| Crystal | Symmetry | Case | expt. | Theory | Remark | Result |
|---|---|---|---|---|---|---|
| W2Mo2S7Se | P3m1 | -1% biaxial strain in the (0001) plane | - | GFN1-xTB (tight binding) | - | directionally averaged hole effective mass (harmonic mean) 0.847 m₀; E(ε) − E(0) 2.306 meV/atom; average in-plane stress (tensile positive) -2.155 GPa |
| trigonal Ga5 In1 N6 | P3m1, No. 156 | - | - | PBEsol | - | directionally averaged hole effective mass (harmonic mean) 0.457 m₀ |
| trigonal Mo2 Se1 Te7 W2 | P3m1, No. 156 | -2% biaxial strain in the (0001) plane | - | rev-vdW-DF2 | - | directionally averaged hole effective mass (harmonic mean) 0.732 m₀; E(ε) − E(0) 10.47 meV/atom; average in-plane stress (tensile positive) -3.444 GPa |
| orthorhombic Ge2 N2 O1 | Cmc21, No. 36 | - | - | GLLB-SC | - | directionally averaged hole effective mass (harmonic mean) 1.365 m₀ |
| rhombohedral Al2 O6 Sr1 Ti1 | R32, No. 155 | at 3 GPa | - | PBEsol | - | directionally averaged hole effective mass (harmonic mean) 1.327 m₀ |
| monoclinic C1 Ge1 Rb4 S2 Si2 | Cm, No. 8 | +2.4% uniaxial strain along [100] | - | PBE | doubtful | directionally averaged hole effective mass (harmonic mean) 2.398 m₀ |
| lonsdaleite (C) | P63/mmc, No. 194 | -1% biaxial strain in the (0001) plane | unstrained C (diamond, Fd-3m): hole mass 1.1 m_e (300 K) | PBE | - | directionally averaged hole effective mass (harmonic mean) 0.458 m₀; E(ε) − E(0) 5.102 meV/atom; average in-plane stress (tensile positive) -13.43 GPa |
| rhombohedral Cs3 O4 Rb5 | R3m, No. 160 | - | - | RPBE | doubtful | directionally averaged hole effective mass (harmonic mean) 5.595 m₀ |
| trigonal C5 Si3 Ti2 | P3m1, No. 156 | - | - | WC | doubtful | directionally averaged hole effective mass (harmonic mean) 0.869 m₀ |
| LaBiAl2O6 | R32 | +1.5% biaxial strain in the (0001) plane | - | r²SCAN | - | directionally averaged hole effective mass (harmonic mean) 1.716 m₀ |
| monoclinic Al2 Ga1 N4 Sc1 | Pm, No. 6 | -1.6% biaxial strain in the (001) plane | - | PBE | doubtful | directionally averaged hole effective mass (harmonic mean) 1.388 m₀ |
| tetragonal Ba1 Cl2 O2 Zr1 | P4mm, No. 99 | at 8 GPa | - | PBEsol | doubtful | directionally averaged hole effective mass (harmonic mean) 1.493 m₀ |